Simulation summary

Formula, System, Method, Remark, q_Bader(attacked Si) [e], Leaving O Bader charge [e]
bond-switch-generated a-SiO₂ of normal density, "reaction Si-O + H2 → Si-H + H-O of one molecule with one Si-O bond, before the molecule approaches to attack Si with 4 O neighbours, at one 1.62 Å bond chosen for a low-lying transition state, the departing O joined to 2 Si at 122° to the bond", r2SCAN+rVV10, the glass is a bond-switching model, 3.26, -1.61